DFT results

Calculations on AuFe3Pd4 (space group Pmma) with r2SCAN yield a zz component of the Au electric-field-gradient tensor in its principal axis system of -5.47 ×10²¹ V/m², an asymmetry parameter η of the Au EFG tensor of 0.00, an Au quadrupolar coupling constant CQ (absolute value) of 72.3 MHz and a highest Au NQR frequency of 36.2 MHz.

Calculations on As2La4P (space group Cmcm) with r²SCAN+rVV10 yield a zz component of the As electric-field-gradient tensor in its principal axis system of 1.36 ×10²¹ V/m², an asymmetry parameter η of the As EFG tensor of 0.05, an As quadrupolar coupling constant CQ (absolute value) of 10.2 MHz, a highest As NQR frequency of 5.10 MHz, a zz component of the P electric-field-gradient tensor in its principal axis system of 3.37 ×10²¹ V/m² and an asymmetry parameter η of the P EFG tensor of 0.41.

Calculations on IrRu2Zr3 (space group P4/mmm) with r2SCAN yield a zz component of the Ru electric-field-gradient tensor in its principal axis system of 0.03 ×10²¹ V/m², a zz component of the Ir electric-field-gradient tensor in its principal axis system of -8.09 ×10²¹ V/m², an asymmetry parameter η of the Ir EFG tensor of 0.00, an Ir quadrupolar coupling constant CQ (absolute value) of 160 MHz and a highest Ir NQR frequency of 79.8 MHz.

With r2SCAN, we obtain for IrNSr (space group P4_2/mmc) a zz component of the Ir electric-field-gradient tensor in its principal axis system of -55.8 ×10²¹ V/m² and an asymmetry parameter η of the Ir EFG tensor of 0.05.

Calculations on CaNiPt2 (space group R-3m) with r2SCAN yield a zz component of the Pt electric-field-gradient tensor in its principal axis system of -24.9 ×10²¹ V/m² and an asymmetry parameter η of the Pt EFG tensor of 0.08.

Calculations on CrCs2Np2S6 (space group C2/m) with r²SCAN+rVV10 yield a zz component of the Cr electric-field-gradient tensor in its principal axis system of -0.90 ×10²¹ V/m² and an asymmetry parameter η of the Cr EFG tensor of 0.42.

With r²SCAN+rVV10, we obtain for AuI6Li (space group P-1) a zz component of the Li electric-field-gradient tensor in its principal axis system of 0.071 ×10²¹ V/m², a Li quadrupolar coupling constant CQ (absolute value) of 0.069 MHz, a highest Li NQR frequency of 0.037 MHz, a zz component of the Au electric-field-gradient tensor in its principal axis system of 7.55 ×10²¹ V/m² and an asymmetry parameter η of the Au EFG tensor of 0.56.

Calculations on CuHg(SeO3)2 (space group P21/c) with r²SCAN+U yield a zz component of the Hg electric-field-gradient tensor in its principal axis system of -25.2 ×10²¹ V/m² and an asymmetry parameter η of the Hg EFG tensor of 0.42.